Calculated properties

| formula | space group | system | functional | result |
|---|---|---|---|---|
| tetragonal Ga<sub>2</sub>AlAs<sub>3</sub> | I-4m2, #119 | +1% uniaxial strain parallel to [110] | SevenNet-l3i5+D3(BJ) (machine-learned potential) | volume 23.0 Å³ per atom |
| orthorhombic BeGeCTe | I2<sub>1</sub>2<sub>1</sub>2<sub>1</sub>, #24 | (010) biaxial strain, ε = +3% | PBEsol | longest distance from Te to its first shell of neighbours 2.636 Å; strain normal to the (010) plane -3.565 % |
| tetragonal Ba<sub>2</sub>ZrSnO<sub>6</sub> | P4/mmm, #123 | +1% uniaxial strain parallel to [100] | rSCAN | mean electron mass 0.33 electron masses |
| monoclinic ZrSSe | P2<sub>1</sub>/m, #11 | - | PBE+D3(BJ) | volume 23.2 Å³ per atom |
| orthorhombic YScAlN<sub>3</sub> | Imm2, #44 | -3% biaxial strain in (010), no Poisson relaxation | RPBE | theoretical smallest direct gap 1.155 eV |
| monoclinic ordered Ge<sub>0.625</sub>Si<sub>0.375</sub> | Cm, #8 | (001) biaxial strain, ε = -3% | PET-OMAD-S (machine-learned potential) | volume 20.7 Å³ per atom |
| D022 TaNi<sub>3</sub> | I4/mmm, #139 | - | rev-vdW-DF2 | density of states within about 0.2 eV of the Fermi level 0.382 states/eV per atom; mean Fermi velocity 4.336 10⁵ m/s |
| monoclinic Ag<sub>6</sub>GeCrS<sub>8</sub> | Pm, #6 | +2% biaxial strain in (010), no Poisson relaxation | HSE06 | theoretical smallest direct gap 1.038 eV |